First-principles data

r2SCAN+rVV10 run on polar o-phase (Pca21) Hf0.5Zr0.5O2 (010) film with 6 layers of metal ions and vacuum on both sides, spontaneous polarization along c, Hf/Zr/Hf/Zr plane sequence, top and bottom surfaces each with 3 H2O added per 27 Å² (remark: not checked against measurements; some molecules are loosely bound and turn easily; sensitive to the arrangement of H) finished: mean Bader charge of H2O bound to no cations (at the face with the higher vacuum level) = 0.00 e